Calculated properties

r2SCAN run on CrNi14Ga (space group P4/mmm) finished: cell volume per atom = 10.8 A^3/atom
r2SCAN run on lead(II) tellurate (PbTeO₄) (space group Pbcn) finished: cell volume per atom = 15.9 A^3/atom
B3LYP run on Cd₁₁V(CN₂)₁₂ (space group C2/m) finished: cell volume per atom = 13.6 A^3/atom
HSE06 run on V₃MoO₆ (space group R3) finished: cell volume per atom = 10.4 A^3/atom